crystal; space group; system; theory; remark; result
cubic gold; Fm-3m; migration of the Sn_Au–V_Au pair, path: the lowest for long-range travel; DFT-PBEsol; "a rival form or path lies close; this method missed its lab check"; "lowest principal value of the elastic dipole difference, saddle point minus orientation-averaged ground state (positive = expansive) 0.8 eV; ΔP2 (ΔP1 ≤ ΔP2 ≤ ΔP3), principal values of the saddle-point elastic dipole minus the orientation-averaged ground-state dipole, positive = expansive 1.8 eV; highest principal value of the activation elastic dipole tensor (saddle point minus orientation-averaged ground state, positive for expansion) 6.4 eV"
cubic zirconium nitride; Fm-3m; Hf diffusion by exchange with a vacancy, substitutional on the Zr site, paired with V_Zr; DFT (r2SCAN); "not checked against measurements; activation energies built on it missed their lab check"; "migration energy for three-dimensional diffusion 4.53 eV; maximum saddle-point energy of the dopant-moving jumps, with the lowest dopant–vacancy pair as zero 4.53 eV"
surface reaction CHCHCCH(O)CH2CH2CCH* + O* ⟶ CHCHCCH(O)CH2CH2CC* + OH* on the Rh(100) slab; -; -; RPBE//rev-vdW-DF2; -; activation energy relative to the separately adsorbed reactants 1.14 eV
TaN; P-6m2; cleavage through a sheet of Pd on Ta sites in the (10-10) plane, WC-type structure, 2.95 Pd per nm² or 1 per 4 primitive cells of the plane, neutral cell, cut between atomic planes 1.70 Å apart, with N outermost on one side and Ta on the other; DFT (r2SCAN); r2SCAN probably overstates the clean faces' magnetism; "largest magnetic moment on any atom after rigid separation by 1.4 Å 0.54 Bohr magnetons; largest magnetic moment on any atom after rigid separation by 2.2 Å 0.61 Bohr magnetons; largest magnetic moment on any atom after complete rigid separation 0.60 Bohr magnetons"
gas-phase reaction MoCp2 + SiH(OSiH3)3 → MoH(Si(OSiH3)3)Cp2; -; "second reactant: a molecular model of a hydride; surface modeled: silica"; ωB97M-V//ωB97X-D3(BJ); spin-contaminated; "singlet-path transmission coefficient κ (Eckart tunneling, highest TS, 100 °C) 1; singlet-path transmission coefficient κ (Eckart tunneling, highest TS, 200 °C) 1; singlet-path transmission coefficient κ (Eckart tunneling, highest TS, 300 °C) 1; singlet-path transmission coefficient κ (Eckart tunneling, highest TS, 400 °C) 1"
near-interface oxygen vacancy in a-ZrO2/a-Al2O3; -; 1.9 Å into the amorphous Al2O3 from interface 1, total charge +2, reaction: H in the O vacancy + H on a nearby anion → the vacancy + H2; DFT (r2SCAN); "one path at one site in one model; an end point may not be fully relaxed; the reactants have a lower arrangement; not checked against measurements"; barrier for the forward reaction 0.15 eV
NH2/H-terminated Si(100)-(2×1) (one of each per dimer, all NH2 on the same side of the dimer row); -; band of the Si-H stretch of SiH bonded to three Si (one mode per cell) at the reacting site before the step N-H* + Hf(NEtMe)4 → N-Hf(NEtMe)3* + HNEtMe, in-plane cell area of 1.2 nm²; rev-vdW-DF2; not checked against measurements; infrared intensity per cell for polarization perpendicular to the surface 21 km/mol
ordered Hf0.5Zr0.5O2; Pc; Sr_Hf–V_O complex, atomically ordered alloy, global-minimum geometry for each charge state q; hybrid DFT (HSE06); "the supercell may bias an open shell's anisotropy; not checked against measurements"; "formation energy relative to the unstrained crystal at -1.5% hydrostatic volume strain, charge -1, Fermi energy at the valence band edge 194 meV; formation energy relative to the unstrained crystal at +1.5% hydrostatic volume strain, charge -1, Fermi energy at the valence band edge -193 meV; formation energy at -2% (001) biaxial strain relative to the unstrained crystal, charge state -1, Fermi level at the valence band maximum 246 meV; formation energy at +2% (001) biaxial strain relative to the unstrained crystal, charge state -1, Fermi level at the valence band maximum -289 meV; ΔEf (q = -1, EF = E_VBM) at -1% strain under uniaxial stress along [100] 29 meV; ΔEf (q = -1, EF = E_VBM) at +1% strain under uniaxial stress along [100] -34 meV"
reaction SiI3N(C(CH3)(NCH3))(CH3)* ⟶ Me-amd* + SiI3* on a NiSi(010) slab terminated by Ni and Si (cell axes ordered b < a < c); -; Me-amd: N,N'-dimethylacetamidinate; harmonic transition-state theory on optB88-vdW//rev-vdW-DF2; "the same calculation in rev-vdW-DF2 missed its lab check on barriers; an adsorbate has partly split; the path may rise further; only an estimate, as no saddle converged; further bonds break past the saddle"; log10 of the reverse rate coefficient in s⁻¹ per surface site at 300 °C, for unit coverages of the reacting species -6.9
an adlayer of OH on Al-terminated Ni2Al3(10-11); -; 1.21 nm² cell; r2SCAN+rVV10//rev-vdW-DF2; not checked against measurements; "average formation energy per adsorbate at a coverage of 0.8 nm⁻², relative to gas-phase H2O and H2 -1.95 eV; average formation energy per adsorbate at a coverage of 4.1 nm⁻², relative to gas-phase H2O and H2 -1.80 eV; average formation energy per adsorbate at a coverage of 5.8 nm⁻², relative to gas-phase H2O and H2 -1.78 eV; average formation energy per adsorbate at a coverage of 9.9 nm⁻², relative to gas-phase H2O and H2 -1.77 eV"
BN; F-43m; B on N's site, charge 0, spin 1, about Cs symmetry, nucleus: B with 3 N at 1.53 to 1.57 Å and 1 B at 1.66 Å, 1.66 Å from the atom with the most spin; r2SCAN on HSE06 geometries; the ground state is unsure; "boron-11 quadrupole coupling constant (QCC) -1.06 MHz; Voronoi spin population of the atom 0.136 electrons"
one C atom on a free-standing trigonal-prismatic (1H) WS2 monolayer with one missing S in each face at the closest possible spacing; -; activated complex for permeation; HSE06-D3(BJ) on r2SCAN+rVV10 geometries; bonds of the sheet break open; theoretical Γ–Γ electronic gap with 79 membrane atoms per supercell 1.65 eV
monoclinic zirconia; P2_1/c; Ru_Zr, charge -3, spin 1/2, about C1 symmetry, nucleus: Zr with 7 O at 1.98 to 2.30 Å, 3.65 Å from the atom with the most spin; hybrid DFT (HSE06); "hardly checked against measurements for such a metal; this charge is never the stable one; the isotropic part lacks core polarization"; anisotropic component (A∥ − A_iso)/2 of the ⁹¹Zr hyperfine tensor -0.43 MHz
monoclinic hafnium oxide; P2_1/c; P_i, defects of charge +3 at 1 × 10²⁰ cm⁻³, no scattering by free electrons or holes; r2SCAN + T-matrix and Boltzmann transport; "this method missed its lab check on dopants that give free carriers; the defect's scattering is probably a little low; the host's anharmonic force constants fit less well than usual"; "mean defect-induced phonon scattering rate at 1.5 THz 6.8 ns⁻¹; mean defect-induced phonon scattering rate at 2 THz 25 ns⁻¹; mean defect-induced phonon scattering rate at 3 THz 110 ns⁻¹; mean defect-induced phonon scattering rate at 4 THz 150 ns⁻¹; mean defect-induced phonon scattering rate at 6 THz 160 ns⁻¹; mean defect-induced phonon scattering rate at 8 THz 200 ns⁻¹"
cyclo[C(O)CCCHCHCH]* on Ir(100); -; -; optB88-vdW//rev-vdW-DF2; the same calculation in rev-vdW-DF2 missed its lab check; E_form (ref. H2O(g), CH4(g), H2(g)) 6.25 eV
amorphous-state HfOF2; -; reaction Hf* + 4 F* + pyridine(g) → Hf vacancy + HfF4(py)(g) (py = pyridine) at a top Hf atom (originally bonded to 6 F), surface area of 1.39 nm² per cell; ωB97M-V//r2SCAN+rVV10; "not checked against measurements; one site of one small amorphous model"; total reaction energy per atom removed 1.87 eV